First-principles data

| Formula | Space group | Case | Theory | Remark | Result |
|---|---|---|---|---|---|
| rutile (titanium dioxide) | - | Tc_Ti center, charge +2, spin 1/2, about C2 symmetry, nucleus: Tc with 6 O at 1.74 to 2.12 Å, part of the defect and with the most spin | HSE06 | not checked against measurements | quadrupole coupling eQVzz/h of ⁹⁹Tc -63.5 MHz; field-gradient asymmetry η 0.20 |
| rutile germanium dioxide | - | Tc_Ge center, charge -1, spin 1, about D2h symmetry, nucleus: Tc with 6 O at 2.00 to 2.01 Å, part of the defect and with the most spin | r2SCAN on HSE06 geometries | not checked against measurements | quadrupole coupling eQVzz/h of ⁹⁹Tc -48.1 MHz |
| carbon | Fd-3m, cubic | Tc_C center, charge 0, spin 1/2, about D2d symmetry, nucleus: Tc with 12 C at 1.83 to 2.59 Å, part of the defect and with the most spin | HSE06 | not checked against measurements | quadrupole coupling eQVzz/h of ⁹⁹Tc -44.7 MHz; field-gradient asymmetry η 0.00 |